Simulation summary

gaseous MoCpCl, name: chloro(cyclopentadienyl)molybdenum
functional: ωB97X-D3(BJ)
shortest center-to-ligand Mo-C distance: 2.161 Å
longest center-to-ligand Mo–C distance: 2.301 Å
internuclear separation R(Mo–Cl): 2.295 Å
angle between the Mo–Cl bond and the Mo–Cp centroid vector: 174 °

gaseous Mo(allyl)2, name: bis(allyl)molybdenum
functional: ωB97X-D3(BJ)
remark: a ground state's spin is unsure
shortest center-to-ligand Mo-C distance: 2.179 Å
longest center-to-ligand Mo–C distance: 2.224 Å
allyl-Mo-allyl angle: 149 degrees

gaseous Mo(CO)3(NH3), name: amminetricarbonylmolybdenum
functional: ωB97X-D3(BJ)
shortest center-to-ligand Mo-C distance: 1.900 Å
longest center-to-ligand Mo–C distance: 1.942 Å
internuclear separation R(Mo–N): 2.332 Å
narrowest C–Mo–C angle: 85 °
largest ∠C–Mo–C: 86 °
smallest ∠(C–Mo–N): 103 °

gaseous MoCpBr2⁻, triplet, anion of: dibromo(cyclopentadienyl)molybdenum
functional: ωB97X-D3(BJ)
shortest center-to-ligand Mo-C distance: 2.190 Å
longest center-to-ligand Mo–C distance: 2.298 Å
center–ligand internuclear distance R(Mo–Br): 2.539 Å
angle Br-Mo-Br: 99 °
min ∠(Br–Mo–Cp): 130 °
greatest angle between the Mo–Br and Mo–Cp vectors: 131 °

gaseous Mo(MeCp)(CO)2(NO)⁺, doublet, cation of: dicarbonyl(methylcyclopentadienyl)(nitrosyl)molybdenum
functional: ωB97X-D3(BJ)
shortest center-to-ligand Mo-C distance: 2.112 Å
longest center-to-ligand Mo–C distance: 2.337 Å
internuclear separation R(Mo–N): 1.803 Å
angle C-Mo-C: 99 °
smallest C-Mo-MeCp angle: 121 degrees
largest C-Mo-MeCp angle: 122 degrees

gaseous Mo(CO)3(PMe3)⁻, doublet, anion of: tricarbonyl(trimethylphosphine)molybdenum
functional: ωB97X-D3(BJ)
shortest center-to-ligand Mo-C distance: 1.904 Å
longest center-to-ligand Mo–C distance: 2.002 Å
internuclear separation R(Mo–P): 2.415 Å
narrowest C–Mo–C angle: 85 °
largest ∠C–Mo–C: 93 °
smallest ∠(C–Mo–P): 89 °

gaseous Mo(C6H6)(CO)2⁻, doublet, anion of: (benzene)dicarbonylmolybdenum
functional: ωB97X-D3(BJ)
shortest center-to-ligand Mo-C distance: 1.969 Å
longest center-to-ligand Mo–C distance: 2.289 Å
angle C-Mo-C: 85 °
C-Mo-C6H6 angle: 133 degrees

gaseous Mo(C6H6)(CO)3⁻, doublet, anion of: (benzene)tricarbonylmolybdenum
functional: ωB97X-D3(BJ)
shortest center-to-ligand Mo-C distance: 1.934 Å
longest center-to-ligand Mo–C distance: 2.736 Å
narrowest C–Mo–C angle: 85 °
largest ∠C–Mo–C: 89 °
smallest C-Mo-C6H6 angle: 119 degrees
largest C-Mo-C6H6 angle: 130 degrees

gaseous MoCp2Me⁺, triplet, cation of: bis(cyclopentadienyl)(methyl)molybdenum
functional: ωB97X-D3(BJ)
remark: a ground state's spin is unsure
shortest center-to-ligand Mo-C distance: 2.182 Å
longest center-to-ligand Mo–C distance: 2.331 Å
min ∠(C–Mo–Cp): 106 °
greatest angle between the Mo–C and Mo–Cp vectors: 107 °
Cg–Mo–Cg angle (Cg = Cp ring centroid): 147 °

gaseous MoCp2(NH2)⁺, singlet, cation of: amidobis(cyclopentadienyl)molybdenum
functional: ωB97X-D3(BJ)
shortest center-to-ligand Mo-C distance: 2.266 Å
longest center-to-ligand Mo–C distance: 2.329 Å
internuclear separation R(Mo–N): 1.931 Å
Cg–Mo–Cg angle (Cg = Cp ring centroid): 141 °
Cp–Mo–N bond angle: 109 °